Computed values

YWN$_3$ (space group Pmc2$_1$, no. 26) was studied in AM05, where its theoretical band gap equals 1.46 eV.

Sn2Pb2SSe3 (space group P3m1) (at 3 GPa) was studied in GW (G0W0 from HSE06), where its theoretical band gap equals 0.91 eV.

Sr$_2$Pt$_6$Sn (space group C2/m, no. 12) (using the Sr$_2$Ni$_6$Sn cell parameters) was studied in DFT (PBEsol), where its theoretical band gap equals 0.00 eV.

Within BEEF-vdW, IrSeBr (space group Pmmn, no. 59) is found to have a theoretical band gap of 0.00 eV.

Within r2SCAN meta-GGA, Cd$_3$In (space group Pm$\bar{3}$m, no. 221) is found to have a theoretical band gap of 0.00 eV.

Within PBEsol+SOC, FeNi$_4$Cu$_2$ (space group C2/m, no. 12) is found to have a theoretical band gap of 0.00 eV.

YCuO$_3$ (space group Pm$\bar{3}$m, no. 221) (using the LaCuO$_3$ cell parameters) was studied in HSE06 hybrid DFT, where its theoretical band gap equals 0.00 eV.

Within HSE06 hybrid DFT, Ba$_3$SrNb$_2$O$_9$ (space group P$\bar{3}$m1, no. 164) (-1.2% uniaxial deformation along [11$\bar{2}$0]) is found to have a theoretical band gap of 4.49 eV.